First-principles data

## 4H-Ag (0001) [P6₃/mmc], 12.1 Å slab
PBE results
WF: 4.51 eV
expt.: Ag (Fm-3m): work function = 4.52 eV

## ordered GaSb₀.₂₅As₀.₇₅ [P3m1]
r2SCANh results
calculated largest E_g near the Fermi energy: 0.325 eV
calculated energy of the lowest unoccupied state relative to the highest occupied state: 0.325 eV
expt.: GaSb0.25As0.75 (alloy, F-43m): band gap = 1.08 eV (film, 300 K, photoemission)

## WS₂ [P6₃/mmc], phosphorus atom occupying a sulfur lattice site (P_{S}), 1 out of 16
PBE+D3(BJ) results
substitution energy E_sub: 1.82 eV

## gamma-CuTi (001) [P4/nmm], 11.7 Å slab
LDA results
remark: doubtful: it includes the strain energy of another functional's geometry
surface energy per unit area: 3.13 J m⁻²